DFT results

Formula & System & Method & Remark & Result \\
\hline
monoclinic (P21/c) HfO2 with La on 6.25% and Ce on 3.12% of cation sites and compensating vacancies on 1.56% of O sites & σ = 0, single SQS configuration, Hf29La2CeO63 & HSE06 on r²SCAN+rVV10 geometries & not checked against measurements & calculated bandgap energy (counting any defect levels) 3.59 eV \\
Ga:Hf0.5Zr0.5O2 in the antipolar Pbca phase, 6.25 cation% Ga, with compensating V_O on 1.56% of O sites & coherent with the (111) plane of the polar phase at -2% biaxial strain, in its own most stable orientation, one SQS supercell (Hf15Zr15Ga2O63) & r2SCAN & not checked against measurements & calculated bandgap energy (counting any defect levels) 3.93 eV \\
layered hexagonal GaN doped with 6.25 cat% B, held flat & σ = 0, single SQS configuration, Ga45B3N48 & HSE06 on r²SCAN+rVV10 geometries & this method missed its lab check & calculated bandgap energy (counting any defect levels) 3.08 eV \\
the 180° domain wall on (010) in polar orthorhombic (Pca21) HfO2 & with the tetragonal pattern kept and the polar layers shifted by half a cell, at +1% biaxial strain across the polar axis & HSE06 on r²SCAN+rVV10 geometries & not checked against measurements & calculated bandgap energy (of a single domain, on the supercell's k-mesh) 6.10 eV; calculated bandgap energy (with the walls, on the supercell's k-mesh) 6.08 eV; valence band maximum referenced to the monodomain VBM 0.05 eV; CBO relative to a single domain 0.02 eV \\
zinc blende Ga0.75Sc0.25N with In on 2.08% of the cation sites & stress-free, one quasi-random Ga35Sc12InN48 cell & HSE06 on r²SCAN+rVV10 geometries & this method missed its lab check & calculated bandgap energy (counting any defect levels) 3.54 eV \\
Sc/Ta-codoped Hf0.5Zr0.5O2 in the antipolar Pbca phase, 3.12 cation% Sc and 3.12 cation% Ta & σ = 0, single SQS configuration, Hf15Zr15ScTaO64 & r²SCAN+rVV10 & not checked against measurements & calculated bandgap energy (counting any defect levels) 4.22 eV \\
5-layer stack of WS2 in AbA CaC BcB AbA BaB stacking & sites labeled bottom to top, uppercase for anions and lowercase for cations & r²SCAN+rVV10 & not checked against measurements & calculated bandgap energy 1.21 eV \\
Pca2₁ Hf0.5Zr0.5O2 with 3.12% Ca on cation sites, compensated by vacancies on 1.56% of O sites & (001) thin film, -1% epitaxial strain, one Zr16Hf15CaO63 SQS supercell, lowest unconstrained path found for ferroelectric switching of 32 f.u. & HSE06 on r²SCAN+rVV10 geometries & - & calculated bandgap energy (at the transition state) 5.24 eV \\
polar orthorhombic (Pca21) HfO2 with La on 6.25% of the cation sites and Nb on 6.25% of the cation sites & (001) film at -2% biaxial strain, one quasi-random Hf28La2Nb2O64 cell & HSE06 on r²SCAN+rVV10 geometries & not checked against measurements & calculated bandgap energy (counting any defect levels) 4.60 eV \\
Al0.75Sc0.25N:Ge with compensating cation vacancies, layered hexagonal with the layers fixed flat, cation-site fractions 12.5% Ge and 4.17% vacant & σ = 0, single SQS configuration, Al28Sc12Ge6N48 & PBEsol & the same calculation in HSE06 missed its lab check & calculated bandgap energy (counting any defect levels) 2.06 eV \\
polar orthorhombic (Pca21) ZrO2 & (001) film at -2% biaxial strain, uniform polarization reversal with oxygen crossing the cation planes, through Pbcm & HSE06 on r²SCAN+rVV10 geometries & - & calculated bandgap energy (at the transition state) 5.43 eV \\
wurtzite GaN with Nd on 16.7% of the cation sites & stress-free, one quasi-random Ga40Nd8N48 cell, uniform polarization reversal through the layered hexagonal structure & HSE06 on r²SCAN+rVV10 geometries & 4f levels left out & calculated bandgap energy (at the transition state) 2.26 eV \\
Pca2₁ HfO2 with 3.12% Ba on cation sites, compensated by vacancies on 1.56% of O sites & coherent with the (111) plane of the polar phase at 0% biaxial strain, in its own most stable orientation, one SQS supercell (Hf31BaO63) & LDA & not checked against measurements & calculated bandgap energy (counting any defect levels) 3.91 eV \\
rutile TiO2 & (100) film clamped to the lattice of SnO2, space group Pnn2 & HSE06 on r²SCAN+rVV10 geometries & not checked against measurements & calculated bandgap energy 3.71 eV \\
monoclinic (P21/c) ZrO2 with Al on 3.12% and Y on 3.12% of cation sites and compensating vacancies on 1.56% of O sites & σ = 0, single SQS configuration, Zr30AlYO63 & HSE06 on r²SCAN+rVV10 geometries & not checked against measurements & calculated bandgap energy (counting any defect levels) 5.25 eV \\
sphalerite-type Al0.83Sc0.17N in which compensating vacancies account for 2.08% of the cation positions and 2.08% of the N positions & σ = 0, single SQS configuration, Al39Sc8N47 & HSE06 on r²SCAN+rVV10 geometries & this method missed its lab check & calculated bandgap energy (counting any defect levels) 1.52 eV \\
antipolar orthorhombic (Pbca) HfO2 with La on 3.12% of the cation sites, Al on 3.12% of the cation sites and compensating vacancies on 1.56% of the O sites & stress-free, one quasi-random Hf30LaAlO63 cell & HSE06 on r²SCAN+rVV10 geometries & not checked against measurements & calculated bandgap energy (counting any defect levels) 5.41 eV \\
wurtzite-type AlN with lutetium substituted on 33.3% of the cation sites & (0001) thin film, +1% epitaxial strain, one Al32Lu16N48 SQS supercell, lowest unconstrained path found for ferroelectric switching of 48 f.u. & HSE06 on r²SCAN+rVV10 geometries & - & calculated bandgap energy (at the transition state) 3.89 eV \\
Pca2₁ ZrO2 with 6.25% Y on cation sites, compensated by vacancies on 1.56% of O sites & (111) thin film, +1% epitaxial strain, one Zr30Y2O63 SQS supercell, lowest unconstrained path found for ferroelectric switching of 32 f.u. & HSE06 on r²SCAN+rVV10 geometries & - & calculated bandgap energy (at the transition state) 5.16 eV \\
polar orthorhombic (Pca21) ZrO2 with N on 3.12% of the anion sites and compensating vacancies on 1.56% of the O sites & mechanically free Zr32O61N2 cell, single-domain switching by way of Pbcm, oxygen traversing the cation layers & HSE06 on r²SCAN+rVV10 geometries & - & calculated bandgap energy (at the transition state) 4.07 eV \\
wurtzite-type ZnO with magnesium substituted on 16.7% of the cation sites & (0001) thin film, 0% epitaxial strain, one Zn40Mg8O48 SQS supercell, lowest unconstrained path found for ferroelectric switching of 48 f.u. & HSE06 on r²SCAN+rVV10 geometries & - & calculated bandgap energy (at the transition state) 2.97 eV \\
polar o-HfO2 co-doped with cation-site Nb (12.5%) and anion-site N (6.25%) & σ = 0, single SQS configuration, Hf28Nb4O60N4 & HSE06 & not checked against measurements & calculated bandgap energy (counting any defect levels) 3.98 eV \\
Pca2₁ ZrO2 with 6.25% In on cation sites, compensated by vacancies on 1.56% of O sites & unstressed, one Zr30In2O63 SQS, uniform polarization inversion, SA-type oxygen displacement across the cation planes, Pbcm structure on the path & HSE06 on r²SCAN+rVV10 geometries & - & calculated bandgap energy (at the transition state) 4.82 eV \\
wurtzite-type AlN with antimony substituted on 33.3% of the cation sites & σ = 0, single SQS configuration, Al32Sb16N48 & HSE06 & this method missed its lab check & calculated bandgap energy (counting any defect levels) 1.01 eV \\
w-Al0.67Sc0.33N with 4.17% of the anion sites occupied by C and 4.17% by O & σ = 0, single SQS configuration, Al32Sc16C2N44O2 & PBEsol & the same calculation in HSE06 missed its lab check & calculated bandgap energy (counting any defect levels) 2.41 eV \\
wurtzite GaN co-doped with Mg (33.3% of cation sites) and Ta (16.7% of cation sites) & stress-free, one Ga24Mg16Ta8N48 SQS, most favourable unconstrained ferroelectric reversal path identified in a cell of 48 f.u. & HSE06 on r²SCAN+rVV10 geometries & - & calculated bandgap energy (at the transition state) 2.71 eV \\
wurtzite Al0.75Sc0.25N:Si with 18.8% cation-site substitution and 6.25% of cation sites vacant for charge compensation & σ = 0, single SQS configuration, Al24Sc12Si9N48 & HSE06 on r²SCAN+rVV10 geometries & this method missed its lab check & calculated bandgap energy (counting any defect levels) 3.81 eV \\
tetragonal (P42/nmc) phase of HfO2 doped with Y on 6.25% of cation sites, with 1.56% of the O sites vacant for charge compensation & coherent with the (001) plane of the polar phase at -3% biaxial strain, in its own most stable orientation, one SQS supercell (Hf30Y2O63) & r²SCAN+rVV10 & not checked against measurements & calculated bandgap energy (counting any defect levels) 4.59 eV \\
wurtzite GaN co-doped with Mg (4.17% of cation sites) and Nb (2.08% of cation sites) & σ = 0, single SQS configuration, Ga45Mg2NbN48 & LDA & the same calculation in HSE06 missed its lab check & calculated bandgap energy (counting any defect levels) 2.07 eV \\
Gd,Ce-codoped polar orthorhombic (Pca2_1) Hf0.5Zr0.5O2 with Gd on 12.5% and Ce on 6.25% of the cation sites and compensating vacancies on 3.12% of the O sites & stress-free, one Hf13Zr13Gd4Ce2O62 SQS, most favourable unconstrained ferroelectric reversal path identified in a cell of 32 f.u. & HSE06 on r²SCAN+rVV10 geometries & the polar phase is strongly distorted; a more distorted form of the stress-free polar phase is lower; 4f levels left out & calculated bandgap energy (at the transition state) 3.99 eV \\
P21/c Hf0.5Zr0.5O2 with 6.25% of the cations replaced by C & σ = 0, single SQS configuration, Hf15Zr15C2O64 & HSE06 on r²SCAN+rVV10 geometries & not checked against measurements & calculated bandgap energy (counting any defect levels) 5.49 eV \\
ZrO2 with the monoclinic P21/c structure, Y acceptors on 18.8% of the cation sublattice, O-site vacancies (4.69%) providing charge compensation & σ = 0, single SQS configuration, Zr26Y6O61 & HSE06 on r²SCAN+rVV10 geometries & not checked against measurements & calculated bandgap energy (counting any defect levels) 5.14 eV \\